First-principles data

With SCAN+rVV10, we obtain for Ca3PBr3 (space group Pm-3m) a direction-averaged hole mass m<sub>h</sub> (harmonic mean) of 0.446 m_e.